Calculated properties

Task: estimate the rev-vdW-DF2//r²SCAN+rVV10 result for the reaction 1/2 Cl2(g) → Cl(surface) on initially bare GaN(10-10), after adsorbing 8.1 Cl per nm² (0.99 nm² cell) (remark: not checked against measurements; a rebuilt layer, which a real surface needn't reach).
Answer: mean reaction energy (from zero up to this coverage) -1.49 eV and mean reaction energy (from 6.1 per nm² up to this coverage) -1.52 eV

Q: What does hybrid DFT (HSE06) give for Ti on Hf's site next to Y on Hf's site in monoclinic HfO2 (space group P21/c) (charge 0, spin 1/2, about C1 symmetry, nucleus: O with 3 Hf at 2.05 to 2.13 Å, 2.72 Å from the atom with the most spin) (remark: a lower, rearranged state exists)?
A: The isotropic ¹⁷O hyperfine coupling a is -4.45 MHz, the axial ¹⁷O hyperfine coupling b (A∥ = a + 2b) is -4.58 MHz, the quadrupole coupling eQVzz/h of ¹⁷O is 0.80 MHz, the field-gradient asymmetry η is 0.64, the net spin on the atom (in its Voronoi cell) is 0.025 electrons and the net s spin on the atom (in its PAW sphere) is 0.001 electrons.

Q: What does dielectric-dependent r²SCAN hybrid on r²SCAN geometries give for substitutional Ta on the Si site at the C core of the vacancy Frank partial in SiC (space group P6₃mc) (4H, 1/4[0001] Burgers vector, ⟨11-20⟩ line, (0001) fault, lowest core configuration found, one defect per 12.3 Å of dislocation line) (remark: the same calculation in r2SCAN missed its lab check in Si)?
A: The binding energy to the dislocation (positive if they attract, charge +1) is 1.98 eV.

Task: estimate the DFT (r2SCAN) result for a Ga atom (bonded to 4 O; 3.32 Å from the defect) at an O vacancy holding two H (charge +2; as one H on metal and a hydroxyl; the missing O was bonded to 3 Ga; nearest metals Ga at 1.8 Å, Ga at 2.3 Å, Ga at 2.7 Å, Ga at 3.0 Å and Ga at 3.0 Å) in amorphous InGaO_x (In/Ga = 1/2) (remark: not checked against measurements; a learned potential made the glass; without the cell's charged background, about 0.2 eV higher per unit of positive charge; with the core hole its sign may differ).
Answer: initial-state Ga 1s binding-energy shift (relative to its element's mean in the defect-free film) -0.21 eV and initial-state Ga 1s binding-energy shift (relative to the same atom without the defect) 0.14 eV

Q: What does r²SCAN on HSE06 geometries give for a nearest-neighbor N_O–N_O pair in cubic Y₂O₃ (space group Ia-3) (charge +3, spin 1/2, about C1 symmetry, nucleus: O with 4 Y at 2.28 to 2.31 Å, 3.66 Å from the atom with the most spin)?
A: The quadrupole coupling eQVzz/h of ¹⁷O is 1.02 MHz and the net spin on the atom (in its Voronoi cell) is 0.016 electrons.

Task: estimate the rev-vdW-DF2 result for the band of the symmetric Co-O stretch of O bonded to three Co (one mode per cell) at the reacting site after the step MoO2Cl2 → MoOCl2* + O* on bare Co(0001) (0.8 nm² cell) (remark: such values missed their lab check in r2SCAN+rVV10; the product may have lower forms).
Answer: harmonic wavenumber 546 cm-1

Q: What does DFT-PBEsol give for Zn substitutionals on Ti sites at the (113) TB in C54 TiSi₂ (areal solute density 1.4 atoms/nm², lattice parameters ordered a < b < c) (remark: not checked against measurements)?
A: The segregation energy from the same sort of site in bulk TiSi2 (negative if bound) (most stable site) is -1.64 eV.

Q: What does ωB97M(2) with measured sublimation enthalpies give for the reaction Ni(Me-amd)2(g) → Ni(s) + CH3NC(CH3)NCH2(g) + CH3CHNCH3(g) + HCN(g) + H2(g) (Me-amd: N,N'-dimethylacetamidinate) (remark: the same calculation in ωB97M-V missed its lab check)?
A: The reaction enthalpy at 298 K is 2.48 eV.

Q: What does HSE06 on r²SCAN geometries give for a Ga atom (bonded to 4 O; 3.92 Å from the defect) at an O vacancy holding one H (charge -1; as H on metal; the missing O was bonded to 3 In and 1 Ga; nearest metals Ga at 1.5 Å, In at 2.4 Å, In at 2.4 Å, In at 2.5 Å and Ga at 3.6 Å) in amorphous InGaO_x (In/Ga = 1/1) (remark: such values missed their lab check; a learned potential made the glass; it may ionize in a larger cell; metals trap two of the electrons, and in HSE06 such forms are almost never as stable as charge +1)?
A: The quadrupole coupling C_Q of ⁷¹Ga is 18.8 MHz.

Task: estimate the PBE0-D3(BJ)/SMD//B3LYP-D4 result for the cleavage of the Si-N bond in Si(NHSiH₃)₂(OH)-NHSiH₃ (Si3N4 cluster model) by aqueous F⁻ in the presence of NH₄⁺ (extra explicit H2O: 3, etchant: 1 mol/L, preassociated, mechanism: associative) (remark: this method missed its lab check; the change with temperature is unreliable; ωB97M-V's Si-N barriers are far below those from measured etch rates).
Answer: log10 of the Eyring rate per bond in s⁻¹ (80 °C, 1 mol/L of preassociated etchant) 3.9

Q: What does HSE06-D3(BJ) give for the band of the torsion of OH bonded to Si (one mode per cell) at the reacting site after the step O-HfBr3* + NH3 → O-HfBr2(NH2)* + HBr (earlier: HfBr4 binds at O-H and loses Br as HBr) on hydroxylated (101) face of α-cristobalite SiO₂ with 4.9 OH nm⁻² present as single silanols (1.6 nm² supercell) (remark: such values missed their lab check in r2SCAN+rVV10; the product may have lower forms)?
A: The harmonic wavenumber is 858 cm-1.

Task: estimate the optB88-vdW//rev-vdW-DF2 result for the reaction Rh(Me-amd)(CO)2* → Rh(CO)2* + Me-amd* on Rh(111) precovered with 7.6 CO per nm² (1.57 nm² cell, Me-amd: N,N'-dimethylacetamidinate) (remark: the same calculation in rev-vdW-DF2 missed its lab check on clean surfaces' barriers; it binds differently on the clean surface).
Answer: energy of the transition state less that on the clean surface, both relative to the gas 0.97 eV

Q: What does HSE06 ΔSCF on r²SCAN+rVV10 geometries give for an I atom (in H2ISi; bonded to Si, and to Ti of the surface) of reacted SiH2I2 (split into H2ISi (on O and Ti) and I (on Ti)) on bare anatase-phase TiO₂ (101) substrate (θ = 0.86 nm⁻²) (remark: its lab check passed, but had no case like this; other products may be lower)?
A: The core-level I 3d5/2 binding energy (from the vacuum level of the adsorbate-free surface, calibrated to one measured line) is 625.67 eV.

Task: estimate the r²SCAN on r²SCAN+rVV10 geometries result for a C atom (in a molecule with no bond to the surface; bonded to 4 C) of intact adsorbed tBuCOOH on hydroxylated α-Al2O3(0001), with 15.3 bridging OH per nm² (coverage 0.73 per nm²).
Answer: Bader charge of C (ground state) 0.10 e, Bader charge of C (with the core hole, counting its charge) -0.98 e and adsorbate's gain of Bader electrons with the core hole (which overstates the charge transfer) 0.07

Q: What does r²SCAN-D4/SMD//B3LYP-D4 give for the oxidation of the Si-Ge bond in the SiGe cluster model Si(OH)₂F-GeH₃ by aqueous peracetic acid (3 more waters included explicitly, 1 mol dm⁻³ etchant, oxidation proceeds stepwise) (remark: this method missed its lab check; ωB97M-V's barriers for Ge and SiGe are far above those from measured etch rates)?
A: The Gibbs energy barrier at 25 °C (largest rise from the reactants or any minimum reached first) is 40.3 kJ/mol and the log10 of the Eyring rate per bond in s⁻¹ (25 °C, 1 mol/L of etchant) is 5.7.

Q: What does PBEsol (partly with r²SCAN force constants) + T-matrix give for Fᵢ in MgO (space group Fm-3m) (defect charge of -1) (remark: not checked against measurements; the defect's scattering is probably a little low; a charged defect's resonance can depend on the cell's size)?
A: The lowest resonant phonon-scattering frequency (sharp or broad, from the scattering phase shifts) is 2.5 THz.

Task: estimate the r²SCAN ΔSCF on r²SCAN+rVV10 geometries result for a C atom (bonded to N and 3 C; C-N 1.47 Å, C-C 1.53 Å) of intact adsorbed SiH2(NHtBu)2 on a-InGaZnO₄ functionalized with OH at 6.9 groups/nm² (θ = 0.43 nm⁻²) (remark: not checked against measurements; one small patch, and a learned potential made the glass; the surface is metastable, as it has a lower form; a bond of the surface opens).
Answer: core-level C 1s binding-energy shift (relative to C bonded to N and 3 C in gaseous SiH2(NHtBu)2) -0.90 eV, initial-state part of the C 1s shift (relative to C bonded to N and 3 C in gaseous SiH2(NHtBu)2) -0.17 eV and final-state (screening) part of the C 1s shift (relative to C bonded to N and 3 C in gaseous SiH2(NHtBu)2) -0.73 eV

Q: What does rev-vdW-DF2 give for a 6-atom Sn cluster on bare β-Si₃N₄(0001) (most favorable adsorption geometry found, cluster unreacted with the surface) (remark: the same calculation in r2SCAN+rVV10 missed its lab check; the program warned about an electronic state; the surface is metastable, as it has a lower form)?
A: The binding energy per atom against free atoms (positive if bound) is 4.42 eV.

Task: estimate the HSE06 ΔSCF on r²SCAN geometries result for an In atom (with a share of the trapped electrons; neighbours O at 2.11, 2.15, 2.24 and 2.38 Å; nearest metal In at 3.15 Å; 2.01 Å from the defect) at an O vacancy (charge 0; the missing O was bonded to 4 In; nearest metals In at 2.0 Å, In at 2.1 Å, In at 2.3 Å, In at 2.8 Å and In at 3.4 Å) in amorphous In₂O₃ (remark: not checked against measurements; a learned potential made the glass; the structure isn't a minimum in HSE06; it may ionize in a larger cell).
Answer: core-level In 3d binding-energy shift (relative to its element's mean in the defect-free film) -0.24 eV

Task: estimate the hybrid DFT (HSE06) result for Co_Mg in MgZnSe₂ (space group P-4m2) (ordered structure, atoms exchanged with the bulk elements) (remark: a hybrid suits this metal reservoir poorly; not checked against measurements).
Answer: formation energy with Fermi level in mid gap 1.19 eV, most stable charge with Fermi level in mid gap 0.00 e, formation energy with Fermi level at valence band top (charge 0) 1.19 eV and formation energy with Fermi level at valence band top (charge -1) 4.11 eV

Q: What does transition-state theory with Eckart tunneling on ωB97M-V//ωB97X-D3(BJ) give for the oxo-transfer reaction RhH(CO)₃ + N₂O → RhH(O)(CO)₃ + N₂ in the gas phase (remark: this method missed its lab check on rates; part of the path wasn't followed, so the barrier may be higher; a far lower saddle may exist)?
A: The log10 of the reaction probability per collision (100 °C, high-pressure limit) is -30.1, the log10 of the reaction probability per collision (200 °C, high-pressure limit) is -24.4, the log10 of the reaction probability per collision (300 °C, high-pressure limit) is -20.7 and the log10 of the reaction probability per collision (400 °C, high-pressure limit) is -18.1.

Q: What does one-shot HSE06 on r²SCAN+rVV10 orbitals and geometries give for a free-standing (001) slab of monoclinic (P21/c) ZrO₂ with 6 cation layers (2×1 cell, bare, 2 Al_Zr + 1 V_O per 54 Å² cell, dopants in the second cation layer) (remark: the same calculation in r2SCAN+rVV10 missed its lab check; the doped film is only metastable with the dopants in the middle)?
A: The segregation energy from the film's middle (negative if favorable) is -0.324 eV per Al.

Task: estimate the LAK on r²SCAN geometries result for an O atom (bonded to 1 In and 2 Zn; to 1 In and 3 Zn without the defect; 3.06 Å from the defect) at an O vacancy with one H 3.0 Å away (charge -1; as H on metal; the missing O was bonded to 1 In and 3 Zn; the metals nearest to the vacant site are Zn at 1.4 Å, Zn at 1.5 Å, In at 2.1 Å, Zn at 2.5 Å and Zn at 3.2 Å) in amorphous InZnO_x (In/Zn = 1/3) (remark: such values missed their lab check; a learned potential made the glass; it may ionize in a larger cell; metals trap two of the electrons, and in HSE06 such forms are almost never as stable as charge +1).
Answer: quadrupole coupling C_Q of ¹⁷O 3.20 MHz

Task: estimate the HSE06 ΔSCF result for an O atom (bonded to 3 Al at 1.76 to 1.79 Å; 1.4 Å into the amorphous Al2O3 from the interface) in a stack of all-amorphous Al₂O₃-on-In₃GaZn₂O₈ stack (remark: atoms' shifts narrowly missed their lab check; one small model of the interface).
Answer: core-level O 1s binding-energy shift (relative to the mean line inside the amorphous Al2O3) 0.69 eV

Q: What does HISS give for a vacant As site near the interface of Al₂O₃ with As-terminated GaAs(001) (6.5 Å into the GaAs from interface 1, the upper As-terminated (001) face of GaAs against Al2O3, at a site bonded to 4 Ga) (remark: one site in one model; one charge is only metastable; the same calculation in HSE06 missed its lab check)?
A: The transition level above valence band of GaAs (+2/+1) is -0.12 eV.

Task: estimate the DFT (r2SCAN) result for Cu_Au in Au (space group Fm-3m).
Answer: Bader charge of Cu 0.44 e, magnetic moment of Cu 0 μB, relaxation volume -5.0 Å³ and shortest Cu-Au distance 2.86 Å

Task: estimate the transition-state theory on HSE06-D3(BJ)//r²SCAN+rVV10 with a ωB97M-V cluster correction result for the reaction B(CH3)3(g) → B(CH3)2* + CH3* (dissociative adsorption) at two bonded surface atoms (bare Ge and bare Ge) on H-covered Ge(110) surface, apart from the reacting sites (surface cell area 1.36 nm²) (remark: r2SCAN+rVV10 missed its lab check on barriers).
Answer: log10 of the rate constant of crossing the barrier in s⁻¹ (from the adsorbed state, 300 °C) 4.8, log10 of the rate constant of crossing the barrier in s⁻¹ (from the adsorbed state, 400 °C) 5.9 and log10 of the rate constant of crossing the barrier in s⁻¹ (from the adsorbed state, 500 °C) 6.7

Q: What does HSE06 (partly with r²SCAN force constants) + T-matrix and Boltzmann transport give for Feᵢ in C (space group Fd-3m) (defect charge +2, carrier-phonon scattering not included) (remark: the same calculation in r2SCAN missed its lab check on dopants that give free carriers; from a small supercell, whose images affect the defect strongly)?
A: The lattice thermal conductivity at 300 K (1e17 defects/cm³) is 2560 W/(m K), the lattice thermal conductivity at 300 K (1e18 defects/cm³) is 2270 W/(m K), the lattice thermal conductivity at 300 K (1e19 defects/cm³) is 1240 W/(m K) and the lattice thermal conductivity at 300 K (1e20 defects/cm³) is 327 W/(m K).

Q: What does harmonic transition-state theory on optB88-vdW//rev-vdW-DF2 give for H elimination from adsorbed SiH₄ to adsorbed SiH₃ on Si-terminated IrSi(011) (lattice axes b < a < c) carrying 7.6 preadsorbed Si/nm² (1.57 nm² surface supercell) (remark: the same calculation in rev-vdW-DF2 missed its lab check on clean surfaces' barriers)?
A: The log10 of the forward rate constant in s⁻¹ (200 °C) is 8.5, the log10 of the forward rate constant in s⁻¹ (300 °C) is 9.0, the log10 of the forward rate constant in s⁻¹ (400 °C) is 9.3, the log10 of the backward rate constant in s⁻¹ (300 °C, per site at unit coverages) is 2.6 and the log10 of the reaction probability per collision from the gas (300 °C) is -2.0.

Q: What does LAK on r²SCAN geometries give for AlSb (F-43m) at a substitutional Cd doping level of 5.4×10²⁰ cm⁻³ (Al-site dopant fraction x = 3.12%) (ordered neutral dopants, r2SCAN+rVV10 lattice parameters of the pristine host, spin-orbit coupling neglected) (remark: the same calculation in HSE06 missed its lab check)?
A: The optical effective mass of the holes is 0.434 m_e and the unscreened plasma energy is 1.30 eV.

Task: estimate the DFT-PBEsol result for polar orthorhombic Hf₀.₅Zr₀.₅O₂ (space group 29) with cation-site Li at 6.25% and compensating O vacancies on 4.69% of the O sublattice (unstressed, one Hf₁₅Zr₁₅Li₂O₆₁ special quasi-random structure, single-domain, long axis labelled 1, positive 3 along the polarization relative to the fluorite parent phase) (remark: not checked against measurements; the polar phase is strongly distorted; functionals disagree widely).
Answer: piezoelectric constant d33 0.1 pm/V and piezoelectric constant d33,f of a clamped film (along c) 0.01 pm/V

Task: estimate the rev-vdW-DF2 + harmonic transition-state theory result for F diffusion toward the bulk at the Si-terminated PtSi(011) surface (b<a<c, 1.3 F/nm², from the preferred site on the surface down to the preferred site no deeper than 2.37 Å) (remark: not checked against measurements; the saddle leads to a state with a displaced host atom).
Answer: log10 of the rate constant in s⁻¹ (200 °C) -33.6, log10 of the rate constant in s⁻¹ (300 °C) -25.6 and log10 of the rate constant in s⁻¹ (400 °C) -19.9